compound  case  functional  remark  result
aqueous-phase Si–N bond cleavage by H2O in the silicon nitride model cluster Si(OH)3-NH2  4 further explicit waters, in pure water, associative path  ωB97M-V/C-PCM//B3LYP-D4  this method missed its lab check; in ωB97M-V/SMD it lies below a neighboring minimum, so is no barrier from that side  Gibbs energy of the second transition state relative to the separated reactants (2 H transfers, 25 °C) 48.7 kJ/mol
aqueous cleavage of the Si-H bond of Si(SiH3)3-H (a cluster model of silicon) by OH⁻ with N(CH3)4⁺  3 further explicit waters, etchant at 1 mol/L, its parts already together, associative path  ωB97M-V/C-PCM//B3LYP-D4  this method missed its lab check; in ωB97M-V/SMD it lies below a neighboring minimum, so is no barrier from that side  Gibbs energy of the second transition state relative to the separated reactants (Si-H breaks, 25 °C) 63.2 kJ/mol